Calculated properties

| Crystal | Case | Method | Remark | Forward-switching intrinsic E_c, from the steepest gradient of the energy–polarization path [MV/cm] | Intrinsic coercive field from the maximum slope of the switching path, backward [MV/cm] |
|---|---|---|---|---|---|
| polar o-Hf0.5Zr0.5O2 co-doped with cation-site Gd (6.25%) and anion-site F (3.12%) | zero stress, single Hf15Zr15Gd2O62F2 SQS, homogeneous polarization switching via the tetragonal phase | r²SCAN+rVV10 | this method missed its lab check; real films switch at far lower fields | 12.6 | 11.8 |
| wurtzite Ga0.75Sc0.25N doped with 8.33% Lu on the cation sites | fully relaxed, one Ga32Sc12Lu4N48 SQS, uniform switching through the layered hexagonal (P6_3/mmc) structure | DFT (LDA) | the same calculation in r2SCAN+rVV10 missed its lab check; real films switch at far lower fields | 19.3 | 18.7 |
| Ce-doped polar orthorhombic HfO2 (Pca2₁) with Ce on 6.25% of cation sites | (001) epitaxial film, biaxial strain of +2%, alloy modelled by one Hf30Ce2O64 SQS, spatially uniform switching where the spacer layers turn polar and the polar layers turn into spacers | DFT (LDA) | the same calculation in r2SCAN+rVV10 missed its lab check; real films switch at far lower fields | 23.2 | 23.6 |
| cation-deficient wurtzite AlN with 4.17% of cation sites vacant to compensate Zr on 12.5% of cation sites | fully relaxed, one Al40Zr6N48 SQS, uniform switching through the layered hexagonal (P6_3/mmc) structure | DFT (PBEsol) | the same calculation in r2SCAN+rVV10 missed its lab check; real films switch at far lower fields | 16.8 | 16.5 |
| polar orthorhombic (Pca21) Hf0.5Zr0.5O2 with La on 6.25% of the cation sites and compensating vacancies on 1.56% of the O sites | (001) film at +1% biaxial strain, one quasi-random Hf15Zr15La2O63 cell, uniform polarization reversal with oxygen crossing the cation planes, through Pbcm | DFT (PBEsol) | the same calculation in r2SCAN+rVV10 missed its lab check; real films switch at far lower fields | 16.4 | 16.1 |
| Ca,O-codoped wurtzite AlN with 4.17% of the cation sites occupied by Ca and 4.17% of the anion sites by O | fully relaxed, one Al46Ca2N46O2 SQS, uniform switching through the layered hexagonal (P6_3/mmc) structure | DFT (LDA) | the same calculation in r2SCAN+rVV10 missed its lab check; real films switch at far lower fields | 25.2 | 25.6 |
| polar o-HfO2 co-doped with cation-site Ta (6.25%) and anion-site N (3.12%) | fully relaxed at zero stress, one Hf30Ta2O62N2 special quasirandom structure, uniform switching path that exchanges the polar and spacer layers | r²SCAN+rVV10 | this method missed its lab check; real films switch at far lower fields | 14.1 | 14.0 |
| La,Si-codoped polar orthorhombic (Pca2_1) ZrO2 with La on 6.25% and Si on 3.12% of the cation sites and compensating vacancies on 1.56% of the O sites | zero stress, single Zr29La2SiO63 SQS, homogeneous polarization switching via the tetragonal phase | DFT (r2SCAN) | the same calculation in r2SCAN+rVV10 missed its lab check; probably an upper bound; real films switch at far lower fields | 8.0 | 5.5 |
| O-deficient orthorhombic Pca2_1 HfO2 with uncompensated vacancies on 3.12% of the O sites | (111) film at -2% biaxial strain, Hf32O62 cell, uniform polarization reversal with oxygen crossing the cation planes, through Pbcm | DFT (LDA) | the same calculation in r2SCAN+rVV10 missed its lab check; real films switch at far lower fields | 15.1 | 15.1 |
| polar orthorhombic ZrO2 (space group 29) with cation-site Ca at 3.12% and compensating O vacancies on 1.56% of the O sublattice | 0% biaxially strained (111) film, disorder represented by a single Zr31CaO63 SQS, concerted polarization flip via Pbcm as the oxygens pass between cations from one side of their plane to the other | DFT (r2SCAN) | the same calculation in r2SCAN+rVV10 missed its lab check; real films switch at far lower fields | 16.3 | 15.3 |
| polar o-HfO2 co-doped with cation-site La (6.25%) and anion-site F (3.12%) | zero stress, one Hf30La2O62F2 SQS supercell, coherent switching, oxygen moving across the cation planes, Pbcm pathway | r²SCAN+rVV10 | this method missed its lab check; real films switch at far lower fields | 17.8 | 17.0 |
| polar Pca2₁ ZrO2 with cation-site fractions of 3.12% Lu and 3.12% Ta | zero stress, one Zr30LuTaO64 SQS supercell, coherent switching, oxygen moving across the cation planes, Pbcm pathway | r²SCAN+rVV10 | this method missed its lab check; real films switch at far lower fields | 13.9 | 14.0 |
| polar orthorhombic Hf0.5Zr0.5O2 (space group 29) with cation-site Sm at 6.25% and compensating O vacancies on 1.56% of the O sublattice | zero stress, one Hf15Zr15Sm2O63 SQS supercell, coherent switching, oxygen moving across the cation planes, Pbcm pathway | r²SCAN+rVV10 | this method missed its lab check; real films switch at far lower fields | 16.9 | 16.0 |
| wurtzite Al0.75Sc0.25N doped with 8.33% Y on the cation sites | uniform switching path through layered-hexagonal, (0001) film, ε_biax = -2%, one quasirandom Al32Sc12Y4N48 cell | r²SCAN+rVV10 | this method missed its lab check; real films switch at far lower fields | 34.1 | 32.7 |
| polar Pca2₁ HfO2 with cation-site fractions of 6.25% Al and 6.25% Ta | zero stress, one Hf28Al2Ta2O64 SQS supercell, coherent switching, oxygen moving across the cation planes, Pbcm pathway | DFT (LDA) | the same calculation in r2SCAN+rVV10 missed its lab check; real films switch at far lower fields | 17.0 | 16.4 |
| polar o-ZrO2 co-doped with cation-site Gd (6.25%) and anion-site F (3.12%) | zero stress, single Zr30Gd2O62F2 SQS, homogeneous polarization switching via the tetragonal phase | r²SCAN+rVV10 | this method missed its lab check; real films switch at far lower fields | 9.0 | 8.8 |
| polar orthorhombic (Pca21) Hf0.5Zr0.5O2 with Gd on 12.5% of the cation sites and Ta on 12.5% of the cation sites | stress-free, one quasi-random Hf12Zr12Gd4Ta4O64 cell, uniform polarization reversal with oxygen crossing the cation planes, through Pbcm | DFT (LDA) | the same calculation in r2SCAN+rVV10 missed its lab check; real films switch at far lower fields | 16.2 | 17.3 |
| AlN (wurtzite), Zn content 6.25% and Mo content 2.08% of cation sites | fully relaxed, one Al44Zn3MoN48 SQS, uniform switching through the layered hexagonal (P6_3/mmc) structure | DFT (r2SCAN) | the same calculation in r2SCAN+rVV10 missed its lab check; real films switch at far lower fields | 28.6 | 29.4 |
| polar orthorhombic (Pca21) HfO2 with Sc on 12.5% of the cation sites and compensating vacancies on 3.12% of the O sites | stress-free, one quasi-random Hf28Sc4O62 cell, uniform polarization reversal through the tetragonal structure | DFT (r2SCAN) | the same calculation in r2SCAN+rVV10 missed its lab check; real films switch at far lower fields | 13.5 | 9.1 |
| Si-doped polar orthorhombic ZrO2 (Pca2₁) with Si on 3.12% of cation sites | zero stress, one Zr31SiO64 SQS supercell, coherent switching, oxygen moving across the cation planes, Pbcm pathway | DFT (LDA) | the same calculation in r2SCAN+rVV10 missed its lab check; real films switch at far lower fields | 18.0 | 17.8 |
| polar orthorhombic HfO2 (space group 29) with cation-site Al at 12.5% and compensating O vacancies on 3.12% of the O sublattice | zero stress, one Hf28Al4O62 SQS supercell, coherent switching, oxygen moving across the cation planes, Pbcm pathway | DFT (PBEsol) | the same calculation in r2SCAN+rVV10 missed its lab check; a more distorted form of the stress-free polar phase is lower; real films switch at far lower fields | 18.8 | 17.2 |
| polar orthorhombic (Pca21) HfO2 with Ba on 3.12% of the cation sites and compensating vacancies on 1.56% of the O sites | (001) film at -1% biaxial strain, one quasi-random Hf31BaO63 cell, uniform polarization reversal with oxygen crossing the cation planes, through Pbcm | DFT (LDA) | the same calculation in r2SCAN+rVV10 missed its lab check; real films switch at far lower fields | 23.5 | 20.8 |
| polar orthorhombic (Pca21) HfO2 with 6.25% Si on the cation sites, the dopants filling adjacent cation planes in turn, normal to the b axis | stress-free Hf30Si2O64 supercell, uniform polarization switching with interchange of the polar and nonpolar layers | r²SCAN+rVV10 | this method missed its lab check; real films switch at far lower fields | 2.6 | 7.1 |
| cation-deficient wurtzite GaN with 2.08% of cation sites vacant to compensate Si on 6.25% of cation sites | fully relaxed, one Ga44Si3N48 SQS, uniform switching through the layered hexagonal (P6_3/mmc) structure | r²SCAN+rVV10 | this method missed its lab check; real films switch at far lower fields | 40.4 | 40.4 |